Calculated properties

- Cd4Sb3As (P21, no. 4): HSE computed band gap Eg 0.4 eV
- CsHgSbTe3 (Pbca, no. 61): r²SCAN κL along the highest-κ direction at room temperature (r2SCAN, BTE) 0.42 W m⁻¹ K⁻¹